Simulation summary

r²SCAN+rVV10//rev-vdW-DF2 run on tetragonal Zr2Si (dizirconium silicide) in I4/mcm, #140 finished: formation enthalpy at 298 K including harmonic vibrational contributions = -0.855 eV per atom
DFT (r2SCAN) run on TaN in P-6m2, WC-type structure, in compression along [10-10], other stresses relaxed (remark: not checked against measurements) finished: ideal strength in compression (first peak of true stress vs. strain) = 109.0 GPa, compressive strain (L_0 − L)/L_0 at the stress peak = 16.6 %, ideal strength to Young's modulus ratio = 0.183
r²SCAN+rVV10//rev-vdW-DF2 run on reaction RuH2(PF3)4(g) + 4 N2O(g) → Ru(s) + 4 POF3(g) + H2(g) + 4 N2(g) (remark: this method missed its lab check, putting depositions too far uphill) finished: ZPE-uncorrected reaction energy (electronic energies only) = -10.98 eV, Gibbs free energy change at 200 °C for gaseous reactants and products each at 1 bar = -13.80 eV, Gibbs free energy change at 300 °C for gaseous reactants and products each at 1 bar = -14.33 eV, Gibbs free energy change at 400 °C for gaseous reactants and products each at 1 bar = -14.86 eV
ωB97X-D3(BJ) run on gas-phase reaction MoOF4 + Si(OH)2(OSiH3)2 → MoO(OSi(OH)(OSiH3)2)F3 + HF, second reactant: a molecular model of a geminal silanol; surface modeled: silica (remark: the new group bends back onto the metal, which a surface may not allow) finished: entropy of reaction at 298 K and 1 bar = -50.2 J/(mol K), ZPE contribution to the enthalpy of reaction = -3.5 kJ/mol
hybrid DFT (HSE06) run on monoclinic InGaZnO4 (indium gallium zinc oxide) in P2/m, #10, N_O-Zn_Ga, Ga and Zn ordered in rows, charge +3, spin 1/2, on the O site with 1 Ga and 3 In at a mean 2.15 Å, about C1 symmetry, nucleus: N with 2 O at 1.34 to 1.35 Å and 1 In at 2.28 Å, part of the defect and with the most spin finished: net p-electron spin within the atom's projector augmented-wave sphere = 0.454 electrons
LAK on r²SCAN geometries run on amorphous InGaO_x (In/Ga = 2/1), O atom (bonded to 2 In and 2 Ga at 1.86 to 2.45 Å), no defects, quench #2 (remark: such values missed their lab check; a learned potential made the glass) finished: ¹⁷O quadrupolar coupling constant C_Q = 4.32 MHz
transition-state theory on r²SCAN+rVV10 run on sp²-bonded amorphous phase of BN, reaction B-N + H2 → B-H + H-N of one molecule with one B-N bond, bond selected as typical, B–N distance 1.44 Å, first shell of 3 N for the attacked B and 3 B for the leaving N, B–N–B angles involving the bond 110°, 119° (remark: not checked against measurements; the glass is a bond-switching model; other bonds change too; may be several orders of magnitude too high; no tunnelling or back reaction) finished: base-10 logarithm of the unimolecular rate constant in s⁻¹ for reaction of the pre-reactive complex at 25 °C = -23.6, log₁₀ of the pseudo-first-order rate constant per bond in s⁻¹, in equilibrium with gas at 1 bar and 25 °C = -28.5
optB88-vdW//rev-vdW-DF2 run on surface reaction MoO(OH)(ads) + H(ads) → MoO(ads) + H2O(ads) on Mo(321) (remark: this method puts whole depositions too far uphill) finished: reaction energy relative to isolated adsorbed species, without coadsorbate interactions = 1.29 eV
G0W0@r²SCAN + r²SCAN+rVV10 relaxation energies run on AlSb (aluminium antimonide), B_i defect (remark: a lower state may be missing; spin-orbit coupling matters here, and is left out; a charge may not be stable; not converged with the cell's size; not checked against measurements) finished: acceptor level (0/-) above E_v = 1.02 eV
hybrid DFT (HSE06) run on interstitial H near the interface of amorphous Al2O3 on amorphous In3GaZn2O8, 5.8 Å into the amorphous Al2O3 from interface 1, bonded to 1 O at charge +1, bonded to 2 Al at charge -1 (remark: one site in one model; one charge is only metastable; its depth differs with its charge; this method missed its lab check; includes rebonding) finished: ΔQ (+1/-1) = 9.7 amu^½ Å
r²SCAN-D4//ωB97X-D3(BJ) run on gas-phase ligand exchange Mo(CH2CHCH2)Cp(CO)2 + Zn(C2H5)2 → Mo(C2H5)Cp(CO)2 + Zn(CH2CHCH2)(C2H5) (remark: not checked against measurements) finished: enthalpy change at 298 K from the separated reactants to the singlet activated complex of step 1 of 2 = 108.6 kJ/mol
harmonic transition-state theory on rev-vdW-DF2 run on CHCCCHCHC* → CHCHCCCH* + C* on Ni/Si-terminated NiSi(111) (remark: this method missed its lab check on barriers; the surface itself rearranges) finished: base-10 logarithm of the per-site reverse rate constant in s⁻¹ at 300 °C and unit coverages = 2.3